Simulation summary

We ran DFT-r2SCAN on O6 Os1 Sb2 (space group P-1, No. 2) and found that its shear modulus G is 74 GPa and its elastic modulus (E) is 177 GPa.
We ran r²SCAN+U on Al1 Mo5 O9 (space group P2/c, No. 13) and found that its shear modulus G is 73 GPa and its elastic modulus (E) is 195 GPa.
When As1 Ti1 (space group P6<sub>3</sub>/mmc, No. 194) (nonmagnetic calculation) is calculated with DFT-r2SCAN, the shear modulus G is 79.4 GPa and the elastic modulus (E) is 197 GPa.
When B20 TcSi is calculated with DFT-r2SCAN, the shear modulus G is 108 GPa and the elastic modulus (E) is 282 GPa.
When RbFe2F6 (space group Pnma) is calculated with r²SCAN+U, the shear modulus G is 26 GPa and the elastic modulus (E) is 65 GPa.
When beta-InSe (space group P6<sub>3</sub>/mmc, No. 194) is calculated with r²SCAN+rVV10, the shear modulus G is 15 GPa and the elastic modulus (E) is 38 GPa.
When CuCoO2 (space group P42/mmc) is calculated with r²SCAN+U, the shear modulus G is 28 GPa and the elastic modulus (E) is 78 GPa.
We ran DFT-r2SCAN on Mo8 O23 Sr8 (space group I4/mmm, No. 139) and found that its shear modulus G is 88 GPa and its elastic modulus (E) is 226 GPa.
We ran r²SCAN+rVV10 on Ag1 As1 Mo1 S1 (space group Pmn2<sub>1</sub>, No. 31) and found that its shear modulus G is 35 GPa and its elastic modulus (E) is 95 GPa.
When Al1 Fe1 Li1 Nb1 (space group F-43m, No. 216) is calculated with DFT-r2SCAN, the shear modulus G is 90 GPa and the elastic modulus (E) is 217 GPa.
When Hf2 Nb2 O13 Sn4 (space group P1, No. 1) is calculated with DFT-r2SCAN, the shear modulus G is 56 GPa and the elastic modulus (E) is 141 GPa.
We ran r²SCAN+U on V2SiO4 (space group Fd-3m) and found that its shear modulus G is 109 GPa and its elastic modulus (E) is 277 GPa.
When Fe2Cr2O9 (space group C2/m) is calculated with r²SCAN+U+rVV10, the shear modulus G is 13 GPa and the elastic modulus (E) is 35 GPa.
When As1 B21 Ca3 F1 Li3 Na1 (space group P4/mmm, No. 123) is calculated with r²SCAN+rVV10, the shear modulus G is 70 GPa and the elastic modulus (E) is 174 GPa.
When Co1 In2 Te4 (space group P-3m1, No. 164) is calculated with r²SCAN+rVV10, the shear modulus G is 15 GPa and the elastic modulus (E) is 39 GPa.
We ran DFT-r2SCAN on Cu3NbS4 (space group I-4) and found that its shear modulus G is 23 GPa and its elastic modulus (E) is 59 GPa.
When Ni2 Pd13 (space group P-1, No. 2) is calculated with DFT-r2SCAN, the shear modulus G is 58 GPa and the elastic modulus (E) is 156 GPa.
We ran DFT-r2SCAN on Cr5 N2 Zn1 (space group C2/m, No. 12) and found that its shear modulus G is 90 GPa and its elastic modulus (E) is 220 GPa.
We ran DFT-r2SCAN on Mg1 S3 V2 (space group R-3c, No. 167) and found that its shear modulus G is 61 GPa and its elastic modulus (E) is 149 GPa.
We ran DFT-r2SCAN on Al2 B1 Mn3 (space group P4<sub>1</sub>32, No. 213) and found that its shear modulus G is 87 GPa and its elastic modulus (E) is 195 GPa.
When Cd1 Sb4 Te4 (space group P-3m1, No. 164) is calculated with r²SCAN+rVV10, the shear modulus G is 17 GPa and the elastic modulus (E) is 44 GPa.
We ran DFT-r2SCAN on Co1 Na2 Ni1 O4 (space group C2/c, No. 15) and found that its shear modulus G is 91 GPa and its elastic modulus (E) is 228 GPa.
We ran DFT-r2SCAN on O2 Zr1 (space group P3, No. 143) and found that its shear modulus G is 79 GPa and its elastic modulus (E) is 206 GPa. Measurements on O2 Zr1 (monoclinic, P21/c) find a shear modulus of 96.3 GPa (polycrystal, 298 K). Measurements on O2 Zr1 (phase not stated) find a Young's modulus of 190 GPa (298 K).
We ran DFT-r2SCAN on Cl3 F3 K2 Zr1 (space group P-3, No. 147) and found that its shear modulus G is 8 GPa and its elastic modulus (E) is 19 GPa.
We ran r²SCAN+U on Ti2Si2O7 (space group P21/c) and found that its shear modulus G is 78 GPa and its elastic modulus (E) is 200 GPa.
When Ba1 Cd1 F1 P1 (space group R-3m, No. 166) is calculated with DFT-r2SCAN, the shear modulus G is 32 GPa and the elastic modulus (E) is 80 GPa.
When Ir8 Ru8 Sc6 Si7 (space group Fm-3m, No. 225) is calculated with DFT-r2SCAN, the shear modulus G is 95 GPa and the elastic modulus (E) is 246 GPa.
When Ge3 Sb2 Zn1 (space group Pmma, No. 51) is calculated with r²SCAN+rVV10, the shear modulus G is 34 GPa and the elastic modulus (E) is 85 GPa.
When FeAuF6 (space group R32) is calculated with r²SCAN+rVV10, the shear modulus G is 21 GPa and the elastic modulus (E) is 56 GPa.
We ran DFT-r2SCAN on Cr<sub>4</sub>CH<sub>3</sub> (space group Pm-3m, No. 221) and found that its shear modulus G is 148 GPa and its elastic modulus (E) is 352 GPa.
When LaCr2Si2 (space group I4/mmm) is calculated with DFT-r2SCAN, the shear modulus G is 66 GPa and the elastic modulus (E) is 160 GPa.
We ran DFT-r2SCAN on MnP-type IrSi (space group Pnma) and found that its shear modulus G is 96 GPa and its elastic modulus (E) is 252 GPa.